r2SCAN run on BaCaO4 in P-1, No. 2 finished: hole eff. mass (5° from [11−1]) = 0.94 m_0, hole eff. mass (5° from [111]) = 1.4 m_0, hole eff. mass (6° from [1−10]) = 18 m_0
r2SCAN+rVV10 run on Ca2Cl9Rb3Sn in P-3m1, No. 164 finished: hole effective mass in the ab plane = 4.6 m_0, hole effective mass along the c axis = 39 m_0
r2SCAN+rVV10 run on Cl5IK6 in C2/m, No. 12 finished: hole eff. mass (14° from [101]) = 5.4 m_0, hole eff. mass (14° from [10−1]) = 16 m_0, hole effective mass along b = 20 m_0
r2SCAN+U run on MnO9Se3 in Cc, No. 9 finished: hole band mass in a direction inclined at 17° to [100] = 21 m_0
r2SCAN+rVV10 run on I4KP in C2, No. 5 finished: hole eff. mass (24° from [101]) = 0.37 m_0, hole effective mass along b = 8.3 m_0, effective mass of holes in the [10−1] direction = 13 m_0
r2SCAN run on O2Sn in I4/m, No. 87 finished: hole effective mass in the ab plane = 15 m_0, hole effective mass along the c axis = 12 m_0
r2SCAN run on BaF6Si in R-3m, No. 166 finished: hole effective mass in the ab plane = 5.4 m_0, hole effective mass along the c axis = 3.3 m_0
r2SCAN+rVV10 run on Br6KLiTh in P-31c, No. 163 finished: hole effective mass in the ab plane = 13 m_0, hole effective mass along the c axis = 6.9 m_0